When an In atom (bonded to 5 O; 3.62 Å from the defect) at an O vacancy (charge +2; the missing O was bonded to 1 Ga and 2 Zn; nearest metals Ga at 2.0 Å, Zn at 2.1 Å, Zn at 2.7 Å, Ga at 3.1 Å and Ga at 3.1 Å) in amorphous InGaZnO4 (cooled at 3 K/ps) is calculated with LAK on r²SCAN geometries (remark: such values missed their lab check, which had only other elements; a learned potential made the glass; the structure isn't a minimum in HSE06; includes a lasting rearrangement of the glass), the quadrupole coupling C_Q of ¹¹⁵In is -285 MHz.